Simulation summary

Calculations on HfTaPdSb3 in I212121 with DFT (LDA) (remark: doubtful) yield an E_mix (ref. Ta₂PdSb₃ and Hf₂PdSb₃, both P-4m2) of 7.566 meV atom⁻¹.